* Ba<sub>4</sub>CeS<sub>6</sub> (R-3c, no. 167): r2SCAN+rVV10 shifted to the HSE06 gap computed absorption threshold measured from the band-gap energy 0.28 eV, energy at which direct absorption first reaches 10 per micrometre 2.87 eV, direct absorption coefficient at 589 nm 0.00 per μm, ideal solar conversion efficiency of a 0.5 micron thick PV cell without phonon-assisted absorption 7.2 %
* Ca<sub>2</sub>Cu<sub>3</sub>AgSb<sub>4</sub> (P-4m2, no. 115): DFT (r2SCAN) average interband contribution to Im(ε) in the 800–2500 nm range 13
* Sr4CuFe3O12 (Im-3m): r2SCAN+U net magnetization 0.53 μB/atom
* Sr2Ag3In (Cm): DFT (r2SCAN) In-site V<sub>zz</sub> 7.13 ×10²¹ V/m², asymmetry parameter of the electric field gradient at In 0.20, In quadrupolar coupling magnitude 133 MHz, highest In NQR frequency 22.1 MHz
* C<sub>22</sub>H<sub>20</sub>CuN<sub>4</sub>O<sub>6</sub> (P-1, no. 2): r2SCAN+rVV10 Cu-site V<sub>zz</sub> -2.13 ×10²¹ V/m², asymmetry parameter of the electric field gradient at Cu 0.08, Cu quadrupolar coupling magnitude 11.3 MHz, highest Cu NQR frequency 5.68 MHz
* Mg<sub>15</sub>Cu (P-6m2, no. 187): DFT (r2SCAN) unscreened free-carrier plasma energy ħω_p 6.06 eV, smallest principal value of unscreened ħω_p 5.94 eV, lowest plasmon energy 11.03 eV, localised surface plasmon Q factor (−ε<sub>1</sub>/ε<sub>2</sub>) for 633 nm light 3.3, fraction of incident sunlight absorbed by an opaque specimen 12 %, light transmittance τ<sub>v</sub> of a 10 nm layer 23 %
* BaHfGeO<sub>5</sub> (C2/c, no. 15): DFT (r2SCAN) effective mass of electrons 0.48 m_0
* MgRh<sub>2</sub>Ga<sub>5</sub> (Immm, no. 71): DFT (r2SCAN) stiffness coefficient c<sub>44</sub> 49.7 GPa, stiffness coefficient c<sub>55</sub> 34.1 GPa, stiffness coefficient c<sub>66</sub> 40.4 GPa